Calculated properties

[PBEsol on HSE06 geometries] 4H-SiC [P63mc], vacancy of Si, 4H polytype, charge -3, spin 1/2, on the quasi-cubic site of Si, about Cs symmetry, nucleus: C with 3 Si at 1.78 to 1.79 Å, 3.39 Å from the atom with the most spin (remark: a mean over unlike nuclei or directions): atomic spin population (Voronoi partitioning) = 0.009 electrons
[DD-PBE0 on HSE06 geometries] Si-I, complex of substitutional In and the O interstitial, charge 0, spin 1/2, about Cs symmetry, nucleus: Si with 4 Si at 2.35 to 2.36 Å, 7.47 Å from the atom with the most spin: atomic spin population (Voronoi partitioning) = 0.031 electrons
[DD-PBE0 on HSE06 geometries] α-quartz SiO2 [P3221], interstitial O next to interstitial O, charge +1, spin 1/2, about C2 symmetry, nucleus: Si with 4 O at 1.60 to 1.62 Å, 3.59 Å from the atom with the most spin, mean of 2 alike: atomic spin population (Voronoi partitioning) = 0.000 electrons
[PBEsol on HSE06 geometries] monoclinic HfO2 [P21/c], C on O's site next to C on O's site, charge -1, spin 1/2, on the O site with 4 Hf at a mean 2.20 Å and the O site with 3 Hf at a mean 2.08 Å, about C1 symmetry, nucleus: Hf with 5 O at 2.03 to 2.21 Å and 2 C at 2.14 to 2.17 Å, 2.14 Å from the atom with the most spin: atomic spin population (Voronoi partitioning) = 0.013 electrons